DFT results

Q: What does HSE06 give for Cl on C's site next to vanadium (V, which isn't a vacancy) on Si's site in 4H-SiC in P63mc (4H polytype, charge +3, spin 1/2, on the quasi-cubic site of C and the quasi-cubic site of Si, about Cs symmetry, nucleus: V with 4 C at 1.88 to 2.22 Å, 1 Cl at 2.47 Å and 3 Si at 2.57 to 2.62 Å, part of the defect and with the most spin) (remark: transition-metal guests' couplings missed their lab check; the orbital term is left out, and may be large)?
A: The A<sub>iso</sub>(⁵¹V) is -122 MHz and the A<sub>dip</sub>(⁵¹V) (A<sub>∥</sub> = A<sub>iso</sub> + 2A_dip) is -90.5 MHz.